Computed values

PbMgKCs (P21/m) was studied in r2SCAN meta-GGA, where its shortest distance from Pb to another atom equals 2.826 Å.